Calculated properties

| compound | system | functional | remark | size of its energy difference between the two domains [eV] |
|---|---|---|---|---|
| O vacancy at the 180° domain wall on (010) in polar orthorhombic (Pca2₁) Hf0.5Zr0.5O2 | with the tetragonal pattern kept and the polar layers in register, cations ordered in planes that alternate along c, at -1% biaxial strain across the polar axis, charge 0, defect at (0.25, 0.75, 0.25) of the non-polar parent's cell, 3-fold O site, one defect per 53 Å² of wall | PBEsol on r²SCAN+rVV10 geometries | not checked against measurements | 0.010 |